DFT results

## CsRuO3 (space group P21/c)
PBEsol results
remark: not the ground state
mean distance from the Cs site to its 5 nearest neighbours: 3.121 Å